Calculated properties

HSE06 gives a Bi_Si center in α-quartz silica (space group P3_221, trigonal) (charge 0, spin 1/2, about C1 symmetry, nucleus: O with 2 Si at 1.59 to 1.60 Å, 2.54 Å from the atom with the most spin) a p contribution to the site's PAW-sphere spin magnetisation of 0.011 electrons.